DFT results

At the r2SCAN level, Ir4Mg2Sc2B in I4/mmm, #139 shows a shortest Ir–B distance of 2.06 angstrom, a shortest Mg–B distance of 2.26 angstrom and a shortest Sc–Ir distance of 2.84 angstrom.
At the r2SCAN+U level, Co3CeNa2F12 in R-3m, #166 shows a shortest Co–F distance of 1.95 angstrom, a shortest Ce–F distance of 2.16 angstrom and a shortest Na–F distance of 2.34 angstrom.
At the r2SCAN level, Al3Zr2Mg in R-3m, #166 shows a NN Al–Al separation of 2.70 angstrom, a shortest Mg–Al distance of 2.70 angstrom and a shortest Zr–Al distance of 3.16 angstrom.
According to r2SCAN, Ti3NbMo in C2/m has a shortest Nb–Mo distance of 2.68 angstrom, a shortest Ti–Mo distance of 2.68 angstrom and a NN Ti–Ti separation of 2.84 angstrom.
According to r2SCAN, PuPa2Ca3P6 in C2/m, #12 has a shortest Pa–P distance of 2.78 angstrom, a shortest Pu–P distance of 2.87 angstrom and a shortest Ca–P distance of 2.90 angstrom.
At the r2SCAN level, V3AsO9 in Cc, #9 shows a shortest V–O distance of 1.58 angstrom and a shortest As–O distance of 1.79 angstrom.
According to r2SCAN+rVV10, Fr2Se3 in Cmc21, #36 has a NN Se–Se separation of 2.38 angstrom and a shortest Fr–Se distance of 3.64 angstrom.
According to r2SCAN, InF3 in Im-3, #204 has a shortest In–F distance of 2.07 angstrom.
According to r2SCAN+rVV10, CdCeRbS3 in Cmcm, #63 has a shortest Cd–S distance of 2.48 angstrom, a shortest Ce–S distance of 2.87 angstrom and a shortest Rb–S distance of 3.35 angstrom.
According to r2SCAN+rVV10, CuCa2Cs3Cl9 in C2/m, #12 has a shortest Cu–Cl distance of 2.28 angstrom, a shortest Ca–Cl distance of 2.65 angstrom and a shortest Cs–Cl distance of 3.60 angstrom.
At the r2SCAN level, GaAuTi6 in Pm-3, #200 shows a NN Ti–Ti separation of 2.52 angstrom, a shortest Ti–Au distance of 2.83 angstrom and a shortest Ti–Ga distance of 2.84 angstrom.
According to r2SCAN, IrRuMgSi in F-43m, #216 has a shortest Mg–Ir distance of 2.58 angstrom, a shortest Mg–Ru distance of 2.58 angstrom and a shortest Ru–Si distance of 2.58 angstrom.
According to r2SCAN, GaRhNi2Sc4 in R-3m, #166 has a shortest Sc–Rh distance of 2.72 angstrom, a shortest Sc–Ni distance of 2.75 angstrom and a shortest Sc–Ga distance of 2.81 angstrom.
At the r2SCAN level, perovskite RuPbO3 in Pnma, #62 shows a shortest Ru–O distance of 2.00 angstrom and a shortest Pb–O distance of 2.51 angstrom.
At the r2SCAN+rVV10 level, NH4BeCl3 in P1, #1 shows a shortest N–H distance of 1.02 angstrom and a shortest Be–Cl distance of 1.96 angstrom.
At the r2SCAN level, AuNi3C in Pm-3m, #221 shows a shortest Ni–C distance of 1.91 angstrom and a shortest Ni–Au distance of 2.69 angstrom.
According to r2SCAN, CuPbP2O7 in P21/c, #14 has a shortest P–O distance of 1.51 angstrom, a shortest Cu–O distance of 1.94 angstrom and a shortest Pb–O distance of 2.49 angstrom.
At the r2SCAN level, Rh4MgSe8 in F-43m, #216 shows a shortest Rh–Se distance of 2.47 angstrom and a shortest Mg–Se distance of 2.53 angstrom.
At the r2SCAN+rVV10 level, Sn3Te2Se in C2/c, #15 shows a shortest Sn–Se distance of 3.00 angstrom and a shortest Sn–Te distance of 3.10 angstrom.
At the r2SCAN level, SnCu2Ca2 in C2/c, #15 shows a NN Cu–Cu separation of 2.45 angstrom, a shortest Cu–Sn distance of 2.72 angstrom and a shortest Ca–Cu distance of 3.06 angstrom.
According to r2SCAN, Nb4Li2O11 in C2/c, #15 has a shortest Nb–O distance of 1.91 angstrom and a shortest Li–O distance of 1.97 angstrom.
At the r2SCAN+rVV10 level, MgCa3Br2Cl6 in C2/m, #12 shows a shortest Mg–Cl distance of 2.48 angstrom, a shortest Ca–Cl distance of 2.72 angstrom and a shortest Ca–Br distance of 2.84 angstrom.
According to r2SCAN, InNbPd2 in P4/mmm, #123 has a shortest Pd–Nb distance of 2.83 angstrom and a shortest Pd–In distance of 2.85 angstrom.
According to r2SCAN, RbErS2O8 in P-3, #147 has a shortest S–O distance of 1.45 angstrom, a shortest Er–O distance of 2.21 angstrom and a shortest Rb–O distance of 3.12 angstrom.
At the r2SCAN+rVV10 level, Rb2AsHCl6 in Cm shows a shortest H–Cl distance of 1.50 angstrom, a shortest As–Cl distance of 2.25 angstrom and a shortest Rb–Cl distance of 3.32 angstrom.
At the r2SCAN level, Au8In2Ga in Immm shows a shortest Au–Ga distance of 2.54 angstrom, a shortest Au–In distance of 2.82 angstrom and a NN Au–Au separation of 2.86 angstrom.
At the r2SCAN+rVV10 level, RbK2In3I6 in C2/m shows a shortest In–I distance of 3.41 angstrom, a shortest K–I distance of 3.48 angstrom and a shortest Rb–I distance of 3.58 angstrom.
At the r2SCAN level, ScK3Ge2O7 in P63/mmc, #194 shows a shortest Ge–O distance of 1.74 angstrom, a shortest Sc–O distance of 2.11 angstrom and a shortest K–O distance of 2.84 angstrom.
At the r2SCAN level, PtPd3Ba2Sb4 in P-4m2, #115 shows a shortest Pd–Sb distance of 2.72 angstrom, a shortest Pt–Sb distance of 2.72 angstrom and a shortest Ba–Pd distance of 3.55 angstrom.
At the r2SCAN level, GaCoV in P-62m, #189 shows a shortest Co–Ga distance of 2.44 angstrom and a shortest V–Co distance of 2.53 angstrom.
At the r2SCAN level, Ce2CN3Br in Cmmm, #65 shows a shortest C–N distance of 1.23 angstrom, a shortest Ce–N distance of 2.32 angstrom and a shortest Ce–Br distance of 3.24 angstrom.
At the r2SCAN+rVV10 level, EuLaLiSe3 in C2/m, #12 shows a shortest Li–Se distance of 2.60 angstrom, a shortest La–Se distance of 2.94 angstrom and a shortest Eu–Se distance of 3.11 angstrom.